First-principles data

| Formula | Symmetry | Method | Remark | Longitudinal wave speed cL in a polycrystal [km s⁻¹] | Aggregate shear-wave velocity VS [km s⁻¹] | Debye temperature from elastic constants [K] |
|---|---|---|---|---|---|---|
| Mn5Os | Cmmm | DFT-r2SCAN | doubtful: it relaxed to a cell whose proportions differ from the given one's by over 8% | 4.827 | 2.880 | 399.6 |
| orthorhombic TiAuAgCs2S4 | C222, #21 | DFT-PBEsol | - | 3.205 | 1.819 | 202.2 |
| orthorhombic InAl2GaP2Bi2 | Amm2, #38 | DFT-HSE06 | - | 4.273 | 2.408 | 265.7 |
| cubic IrRuZrSc | F-43m, #216 | MACE-MPA-0 (machine-learned potential) | - | 5.116 | 2.696 | 347.3 |
| cubic SnTiBa2Se6 | Fm-3m, #225 | DFT-HSE06 | - | 4.019 | 2.108 | 232.2 |
| cubic GaCuLaCa | F-43m, #216 | PET-MAD-S 1.6 (machine-learned potential) | - | 3.819 | 2.092 | 239.6 |
| AlIn3Se4 | Pm-3m | PET-OMat-S (machine-learned potential) | - | 3.870 | 1.764 | 202.7 |
| BeCdGe2P4 | I-4 | DFT-r2SCAN | - | 6.083 | 3.557 | 433.4 |